Calculated properties

Formula & Space group & Case & Method & Remark & Result \\
\hline
ordered AlSb$_{0.5}$As$_{0.5}$ & P$\bar{4}$m2, #115 & Cu at the Al position, an ordered alloy, with the pure elements as reservoirs & DFT-HSE06 & not checked against measurements & defect formation energy at mid-gap 1.77 eV; equilibrium charge state for a mid-gap Fermi level -1 e; formation energy E$_{f}$ of the defect with charge 0 for a Fermi level at the top of the valence band 2.07 eV; formation energy E$_{f}$ of the defect with charge -1 for a Fermi level at the top of the valence band 2.44 eV; formation energy E$_{f}$ of the defect with charge -2 for a Fermi level at the top of the valence band 3.41 eV \\
gas-phase ligand-exchange reaction SnH$_{2}$(CH$_{3}$)$_{2}$ + AlH$_{3}$ → SnH$_{3}$(CH$_{3}$) + AlH$_{2}$(CH$_{3}$) & - & - & r2SCAN-D4//ωB97X-D3(BJ) & not checked against measurements & ΔH‡ (298 K, singlet path, vs. separated reactants) 15.7 kJ mol⁻¹ \\